DFT results

## LaPtIn3 in I4mm, (001)-plane biaxial strain: -1%
r2SCAN results
strain normal to the (001) plane: 2.182 %